WN [Pm-3m], point defect Ir_N, chemical potentials bounded by the elemental phases or spontaneous vacancy formation, competing compounds not considered; PBEsol on r²SCAN geometries (remark: not checked against measurements); solution energy (W-rich, Ir from bulk Ir) 3.25 eV; solution energy (N-rich, Ir from bulk Ir) 4.34 eV
CuAl2 [I4/mcm], Os on Al's site, rich limits set by the pure elements or spontaneous vacancies, ignoring other compounds; PBEsol on r²SCAN geometries (remark: not checked against measurements); solution energy (Cu-rich, Os from bulk Os) 0.57 eV; solution energy (Al-rich, Os from bulk Os) 0.83 eV
an extra Fe atom in amorphous Al2O3, charge 0, mean over cells' lowest sites; r²SCAN+rVV10 on r²SCAN geometries (remark: not checked against measurements; a learned potential made the glass); solution energy (against bulk Fe) 3.26 eV; solution energy (against a free Fe atom) -1.62 eV
RhAl [Pm-3m], point defect I_i, lowest-energy site, I coordinated by 2 Al and 4 Rh, host Al atoms pushed off their lattice sites, referenced to I2 gas; RPBE on rescaled r²SCAN geometries (remark: not checked against measurements; the small cell strains the interstitial, raising its energy); solution energy (without zero-point energy) 11.43 eV; solution energy (with zero-point energy from r2SCAN) 11.47 eV
VN [P-6m2], point defect Cd_V, chemical potentials bounded by the elemental phases or spontaneous vacancy formation, competing compounds not considered; PBEsol on r²SCAN geometries (remark: not checked against measurements; a structure wasn't relaxed in its final electronic state); solution energy (V-rich, Cd from bulk Cd) 7.04 eV; solution energy (N-rich, Cd from bulk Cd) 4.28 eV
Co_i in amorphous Si4O5N2, charge state -1, EF at midgap, averaged over the lowest-energy site of each cell; HSE06 on r²SCAN geometries (remark: not checked against measurements; a learned potential made the glass); solution energy (against a free Co atom) -0.86 eV
NbB2 [P6/mmm], interstitial Mo; optB86b-vdW on r²SCAN geometries (remark: not checked against measurements; it pushes an atom of B off its site); solution energy (against bulk Mo) 9.50 eV
Pd2Si [P-62m], Ge on Si's site, the lowest of the inequivalent sites; r2SCAN (remark: not checked against measurements); solution energy (against bulk Ge and bulk Si) 0.38 eV
Nb2N [P-31m], point defect Au_Nb, chemical potentials bounded by the elemental phases or spontaneous vacancy formation, competing compounds not considered; optB86b-vdW on r²SCAN geometries (remark: not checked against measurements); solution energy (Nb-rich, Au from bulk Au) 3.19 eV; solution energy (N-rich, Au from bulk Au) 1.62 eV
Ba_i in amorphous Si2N2O, charge state 0, averaged over the lowest-energy site in each cell; r2SCAN (remark: not checked against measurements; a learned potential made the glass; the guest binds to a flaw of the glass in some cells); solution energy (against bulk Ba) -2.02 eV; solution energy (against a free Ba atom) -4.04 eV
Ag interstitial in amorphous SiBCN with an H content of 8%, charge state +1, EF at midgap, averaged over the lowest-energy site of each cell; PBEsol on r²SCAN geometries (remark: not checked against measurements; the glass is a bond-switching model; the guest binds to a flaw of the glass in some cells; the glass settled further in some cells); solution energy (against bulk Ag) 1.00 eV; solution energy (against a free Ag atom) -2.09 eV
ZrB2 [P6/mmm], interstitial Fe; RPBE on r²SCAN geometries (remark: not checked against measurements; may not be converged with the cell's size; it pushes an atom of B off its site); solution energy (against bulk Fe) 6.92 eV
TaSi2 [P6_222], point defect Rh_Si, chemical potentials bounded by the elemental phases or spontaneous vacancy formation, competing compounds not considered; r2SCAN (remark: not checked against measurements); solution energy (Ta-rich, Rh from bulk Rh) -0.01 eV; solution energy (Si-rich, Rh from bulk Rh) 0.68 eV
V2AlC [P6_3/mmc], O bound to the C vacancy, vacancy creation plus O insertion beside 6 V, H2O dissociating to supply O and give off H2, removed C at the pure element's chemical potential; PBEsol on rescaled r²SCAN geometries (remark: not checked against measurements); solution energy (without zero-point energy) 0.61 eV; solution energy (with zero-point energy from r2SCAN) 0.40 eV
Y interstitial in amorphous SiOCN with an H content of 11%, charge state +3, EF at midgap, averaged over the lowest-energy site of each cell; PBEsol on r²SCAN geometries (remark: not checked against measurements; the glass is a bond-switching model; the glass settled further in some cells); solution energy (against bulk Y) 1.36 eV; solution energy (against a free Y atom) -3.26 eV
Ta4N5 [I4/m], point defect Ni_Ta; r2SCAN (remark: not checked against measurements); solution energy (against bulk Ni and bulk Ta) 3.01 eV
Mo2C [Pbcn], point defect Si_Mo, chemical potentials bounded by the elemental phases or spontaneous vacancy formation, competing compounds not considered; PBEsol on r²SCAN geometries (remark: not checked against measurements); solution energy (Mo-rich, Si from bulk Si) 1.76 eV; solution energy (C-rich, Si from bulk Si) 1.45 eV
Mn_i in amorphous HfO2, charge state +1, EF at midgap, averaged over the lowest-energy site of each cell; r²SCAN+rVV10 on r²SCAN geometries (remark: not checked against measurements; a learned potential made the glass; an electronic state is unsure; the glass settled further in some cells; charge or spin leaves the guest in some cells); solution energy (against bulk Mn) -0.04 eV; solution energy (against a free Mn atom) -3.50 eV
non-crystalline Na2Si2O5, one H2O molecule, lowest-energy solute site in one amorphous cell, centred 1.88 Å from the nearest atom of the solute-free host, minimum solute–host separation r(H–O) = 1.55 Å; r²SCAN+rVV10 (remark: not checked against measurements; a learned potential made the glass; bonds of the glass change; for the intact gas, which may also react with the glass); solution energy (from the free gas, negative if bound) -1.34 eV; zero-point correction to the solution energy 0.12 eV
W [Pm-3n], Pd on W's site, the lowest of the inequivalent sites; optB86b-vdW on r²SCAN geometries (remark: not checked against measurements); solution energy (against bulk Pd) 0.48 eV
RuTi [Pm-3m], Fe on Ti's site, rich limits set by the pure elements or spontaneous vacancies, ignoring other compounds; optB86b-vdW on r²SCAN geometries (remark: not checked against measurements); solution energy (Ru-rich, Fe from bulk Fe) 0.33 eV; solution energy (Ti-rich, Fe from bulk Fe) 1.85 eV
Mo [Im-3m], Cd on Mo's site; r2SCAN (remark: not checked against measurements); solution energy (against bulk Cd) 1.67 eV
K_i in amorphous ZnSnO3, charge state +1, EF at midgap, averaged over the lowest-energy site of each cell; r²SCAN+rVV10 on r²SCAN geometries (remark: not checked against measurements; a learned potential made the glass); solution energy (against bulk K) -2.38 eV; solution energy (against a free K atom) -3.30 eV
RuSi [Pm-3m], point defect Na_Si; PBEsol on r²SCAN geometries (remark: not checked against measurements; may not be converged with the cell's size); solution energy (against bulk Na and bulk Si) 1.79 eV
MoSi2 [I4/mmm], point defect Be_Si, chemical potentials bounded by the elemental phases or spontaneous vacancy formation, competing compounds not considered; RPBE on r²SCAN geometries (remark: not checked against measurements; may not be converged with the cell's size); solution energy (Mo-rich, Be from bulk Be) -0.28 eV; solution energy (Si-rich, Be from bulk Be) 0.41 eV
IrSi [Pnma], interstitial Ge; PBEsol on r²SCAN geometries (remark: not checked against measurements; a lower, disordered structure isn't counted; it pushes an atom of Si off its site); solution energy (against bulk Ge) 2.48 eV
an extra Mn atom in amorphous HfSiO4, charge +4, Fermi level at mid-gap, mean over cells' lowest sites; r2SCAN (remark: not checked against measurements; a learned potential made the glass; charge or spin leaves the guest in some cells); solution energy (against bulk Mn) 3.53 eV; solution energy (against a free Mn atom) 0.31 eV
interstitial Ag in a-SiCN:H with 21 at.% H, charge state 0, averaged over the lowest-energy site in each cell; PBEsol on r²SCAN geometries (remark: not checked against measurements; the glass is a bond-switching model; charge or spin leaves the guest in some cells; the guest binds to a flaw of the glass in some cells; the glass settled further in some cells); solution energy (against bulk Ag) 1.51 eV; solution energy (against a free Ag atom) -1.58 eV
W2C [P-31m], point defect Os_W, chemical potentials bounded by the elemental phases or spontaneous vacancy formation, competing compounds not considered; PBEsol on r²SCAN geometries (remark: not checked against measurements); solution energy (W-rich, Os from bulk Os) 1.17 eV; solution energy (C-rich, Os from bulk Os) 1.06 eV
an extra Ag atom in organosilicate glass (SiCOH) with one methyl group to three Si, charge -1, Fermi level at mid-gap, mean over cells' lowest sites; HSE06 on r²SCAN geometries (remark: not checked against measurements; the glass is a bond-switching model); solution energy (against a free Ag atom) 2.11 eV
RhSi [Pnma], V on Rh's site, rich limits set by the pure elements or spontaneous vacancies, ignoring other compounds; optB86b-vdW on r²SCAN geometries (remark: not checked against measurements); solution energy (Rh-rich, V from bulk V) 1.48 eV; solution energy (Si-rich, V from bulk V) -0.09 eV
Ni_i in amorphous ZrO2, charge state +1, EF at midgap, averaged over the lowest-energy site of each cell; r²SCAN+rVV10 on r²SCAN geometries (remark: not checked against measurements; a learned potential made the glass); solution energy (against bulk Ni) 0.27 eV; solution energy (against a free Ni atom) -4.58 eV